First-principles data

BaTe3 [C2/m, #12] was studied in r2SCAN, where its theoretical density equals 5.697 g/cm3, its average distance from each atom to its closest neighbor equals 3.147 angstrom, its a-axis length equals 11.57 angstrom, its cell length b equals 5.695 angstrom, its c-axis lattice parameter equals 4.691 angstrom and its lattice angle β of the conventional cell equals 101.3 °.